Calculated properties

r²SCAN predicts that CoNiAl4 intermetallic (No. 123) (remark: doubtful) has a ΔE_mix vs. Fm-3m CoAl2 and Fm-3m NiAl2 of -2.310 meV/atom.